DFT results

crystal  functional  remark  result
Mo(CO)3 adsorbed on Si-terminated tetragonal MoSi2(112)  rev-vdW-DF2  this method missed its lab check  E_f (vs. Mo(s), CH4(g), H2O(g), H2(g)) 3.74 eV
SiFI adsorbed on C49 TiSi2(021) with Si termination (a < c < b setting)  RPBE//rev-vdW-DF2  the same calculation in rev-vdW-DF2 missed its lab check  E_form using HF, SiH4, HI and H2 gases as references -1.98 eV